Simulation summary

Q: What does r2SCAN+rVV10 give for (diisopropylamino)silane adsorbed on a full inhibitor layer of (dimethylamino)trimethylsilane (bound by SiMe3(NMe2) → SiC5H14N* + ½ H2; 2.0 per nm²) on bare (110) face of tungsten (1.48 nm² cell) (remark: the inhibitors move aside, over an unknown barrier)?
A: The minimum H(molecule)–W(surface) distance is 1.82 Å, the minimum Si(molecule)–W(surface) distance is 2.59 Å, the z(Si, precursor) − z(top heavy atom, undisturbed layer) is -2.7 Å and the adsorbate net charge from Bader analysis is -0.75 e.